Computed values

## Sc2PtSn in P21/m, (010) surface, 6.6 Å film
r2SCAN+SOC results
remark: doubtful: it includes the strain energy of another functional's geometry
surface energy: 1.4 J/m²

## orthorhombic V<sub>5</sub>Cr in Cmmm, (100) surface, 6.2 Å film
PET-OMat-S (machine-learned potential) results
surface energy: 2.6 J/m²

## LiAlSi2O6 in C2/c, (001) surface, 4.9 Å film
DFT (PBEsol) results
surface energy: 1.5 J/m²

## tetragonal Sc<sub>2</sub>TiNbGe<sub>2</sub> in P-4m2, (001) surface, 22.0 Å film
r2SCAN+SOC results
surface energy: 1.0 J/m²

## hexagonal MgFe<sub>2</sub> in P6<sub>3</sub>/mmc, (10-10) surface, 8.3 Å film
HSE06 hybrid DFT results
remark: doubtful: it includes the strain energy of another functional's geometry
surface energy: 1.2 J/m²

## orthorhombic La<sub>3</sub>IrAu in Cmcm, (110) surface, 11.9 Å film
HSE06 hybrid DFT results
remark: doubtful: it includes the strain energy of another functional's geometry
surface energy: 0.9 J/m²

## hexagonal Zr<sub>3</sub>Ir<sub>2</sub>AuAl<sub>3</sub> in P-62m, (10-10) surface, 12.6 Å film
r2SCAN meta-GGA results
surface energy: 2.2 J/m²

## hexagonal CoAl<sub>3</sub> in P6<sub>3</sub>/mmc, (0001) surface, 7.5 Å film
MEAM (force field) results
surface energy: 1.3 J/m²

## rhombohedral Y<sub>5</sub>N in R-3m, (11-20) surface, 6.9 Å film
DFT (PBEsol) results
surface energy: 1.3 J/m²

## Mn3Co7 in P4/mmm, (101) surface, 7.2 Å film
MEAM (force field) results
remark: not the ground state
surface energy: 1.9 J/m²

## cubic TiMo<sub>2</sub>Al in F-43m, (110) surface, 8.8 Å film
EAM (force field) results
surface energy: 1.5 J/m²

## tetragonal TiNbGe in P4/nmm, (100) surface, 10.8 Å film
r2SCAN meta-GGA results
surface energy: 2.2 J/m²

## orthorhombic LaCoO<sub>3</sub> in Pnma, (001) surface, 10.8 Å film
PET-OMat-S (machine-learned potential) results
surface energy: 0.9 J/m²

## rhombohedral AuCu<sub>5</sub>Sn<sub>6</sub> in R-3, (11-20) surface, 7.2 Å film
r2SCAN+D3(BJ)-ATM+SOC results
remark: doubtful: it includes the strain energy of another functional's geometry
surface energy: 1.0 J/m²

## orthorhombic Ag<sub>2</sub>TeS in Cmc2<sub>1</sub>, (100) surface, 11.1 Å film
DFT (PBEsol) results
surface energy: 0.4 J/m²

## tetragonal ZrCoPt<sub>2</sub> in I4/mmm, (100) surface, 3.9 Å film
DFT (PBEsol) results
surface energy: 2.4 J/m²

## orthorhombic TaNb<sub>2</sub>Ru<sub>5</sub> in Pbam, (100) surface, 10.8 Å film
PET-MAD-S 1.6 (machine-learned potential) results
surface energy: 3.1 J/m²

## tetragonal ScZr<sub>4</sub>Cu in P4/mmm, (110) surface, 4.5 Å film
DFT (PBEsol) results
surface energy: 1.5 J/m²

## tetragonal Co<sub>4</sub>Ga<sub>3</sub>Al in P4/mmm, (110) surface, 4.0 Å film
SevenNet-0 (machine-learned potential) results
surface energy: 1.7 J/m²

## tetragonal AgCuIn<sub>2</sub>Se<sub>4</sub> in I-42m, (100) surface, 5.9 Å film
HSE06 hybrid DFT results
remark: doubtful: it includes the strain energy of another functional's geometry
surface energy: 0.7 J/m²

## monoclinic MgPt<sub>2</sub>Si<sub>2</sub> in C2/m, (010) surface, 13.7 Å film
r2SCAN+SOC results
remark: doubtful: it includes the strain energy of another functional's geometry
surface energy: 2.1 J/m²

## tetragonal Sr<sub>3</sub>Ga<sub>2</sub>O<sub>6</sub> in I4/mmm, (101) surface, 11.3 Å film
DFT (PBEsol) results
surface energy: 0.8 J/m²

## rhombohedral PtBi<sub>2</sub>Se in R-3m, (11-20) surface, 5.9 Å film
SevenNet-0 (machine-learned potential) results
surface energy: 0.4 J/m²

## orthorhombic GdRhSi in Pnma, (110) surface, 3.7 Å film
DFT (PBEsol) results
surface energy: 1.8 J/m²

## tetragonal Ba<sub>4</sub>CaAg in P4/mmm, (110) surface, 8.7 Å film
r2SCAN+SOC results
remark: doubtful: it includes the strain energy of another functional's geometry
surface energy: 0.4 J/m²

## Mg2Rh3Si in Cmmm, (010) surface, 19.0 Å film
r2SCAN meta-GGA results
surface energy: 1.9 J/m²

## tetragonal Ca<sub>5</sub>ZnIn<sub>4</sub> in P4/mmm, (110) surface, 8.0 Å film
r2SCAN meta-GGA results
remark: doubtful: the cells may differ in a second way, such as a distortion that only some of them made, so their differences needn't come from the stated change
surface energy: 0.7 J/m²

## monoclinic CrP<sub>4</sub> in C2/c, (001) surface, 7.9 Å film
PET-OMat-S (machine-learned potential) results
surface energy: 0.8 J/m²

## monoclinic Zn<sub>6</sub>S<sub>5</sub>Te in C2, (100) surface, 5.8 Å film
vdW-DF3-opt2 results
remark: doubtful: it includes the strain energy of another functional's geometry
surface energy: 0.6 J/m²

## tetragonal ScZrSi in P4/nmm, (100) surface, 16.0 Å film
MACE-MPA-0 (machine-learned potential) results
surface energy: 1.5 J/m²

## monoclinic SrSb<sub>2</sub> in P2<sub>1</sub>/m, (010) surface, 10.8 Å film
DFT (PBEsol) results
surface energy: 0.7 J/m²

## Au2SnSb in R3m, (11-20) surface, 10.3 Å film
DFT (PBEsol) results
surface energy: 0.5 J/m²